YSi2(001) [I4_1/amd] covered by In(101) [I4/mmm] was studied in r2SCAN+rVV10, where its work of separation equals 1.27 J/m², its shortest distance across equals 2.72 Å and its contact potential equals -0.561 eV. Ba3As2O8(01-12) [R-3m] covered by MoO3(100) [Pnma] was studied in r2SCAN+rVV10, where its work of separation equals 0.345 J/m², its shortest distance across equals 2.59 Å and its interface dipole equals 0.969 eV.